HSE12s gives InZnAuBa (R3m) a lowest Γ-point phonon frequency excluding acoustic modes (imaginary reported as negative) of 57.47 cm⁻¹.
DFT-PBEsol predicts that Hg4SeS3 (P-43m) has a highest phonon frequency at q = 0 for the cell used in the calculation of 260.7 cm⁻¹ and a HgSe–HgS mixing energy (F-43m endmembers as reference) of 3.920 meV atom⁻¹.
DFT (r2SCAN) predicts that RhCo<sub>4</sub> (I4/m) has an average volume per atom of 12 Å³ per atom.
DFT-PBEsol predicts that NbSc<sub>2</sub>SiO<sub>7</sub> (Cm) has a lowest Γ-point phonon frequency excluding acoustic modes (imaginary reported as negative) of 119.5 cm⁻¹.